Simulation summary

formula & case & theory & remark & C_Q(⁶⁷Zn) [MHz] & quadrupolar asymmetry parameter η_Q \\
\hline
a-GaZnO (Ga:Zn = 2:1) & Zn atom (bonded to 4 O at 1.91 to 2.05 Å), pristine, quenched model 6 & r2SCAN meta-GGA & such values missed their lab check; a learned potential made the glass & 22.4 & 0.80 \\